formula & case & functional & remark & result \\
\hline
clean (100) facet of the cubic polymorph of TaN (distorted structure) & surface Ta atom (bonded to 5 N, and to S of the adsorbate; 0.1 Å below the adsorbate-free surface's top heavy atom) beside reacted SF4 (split into S (on Ta) and 4 × F (on Ta)), surface concentration Γ = 0.65 nm⁻² & r2SCAN+rVV10 & the thin slab distorts; the surface is metastable, as it has a lower form; other products may be lower & shortest Ta-N bond distance 2.17 Å; d$_{max}$(Ta–N) 2.69 Å; surface–adsorbate Ta–S bond length 2.15 Å \\
a-Al$_2$O$_3$ (7.2 OH/nm²) & Ta atom (bonded to 5 N, and to O of the surface) of intact adsorbed Ta(NMe2)5, surface concentration Γ = 0.45 nm⁻² & r2SCAN+rVV10 & one small patch, and a learned potential made the glass; the surface is metastable, as it has a lower form; partly dissociated, with a bond stretched by over 18%; at best metastable, as a reacted form is lower; a bond of the surface opens & shortest Ta-N bond distance 2.01 Å; d$_{max}$(Ta–N) 2.37 Å; Ta–O bond length to the surface 2.10 Å; z − z(top heavy atom of the adsorbate-free surface) 1.4 Å \\
hydroxylated monoclinic HfO2(001), with 7.6 bridging OH per nm² & Ta atom (in C12H29N3Ta; bonded to 3 N, and to 3 O of the surface) of the adsorbed product of the step O-H* + Ta(NtBu)(NEt2)3 → O-Ta(NtBu)(NEt2)2* + HNEt2, coverage 0.95 per nm² & r2SCAN+rVV10 & the product may have lower forms & shortest Ta-N bond distance 1.78 Å; d$_{max}$(Ta–N) 2.14 Å; minimum Ta–O bond distance to the substrate 2.16 Å; largest Ta(adsorbate)–O(surface) bond distance 2.33 Å; z − z(top heavy atom of the adsorbate-free surface) 1.3 Å \\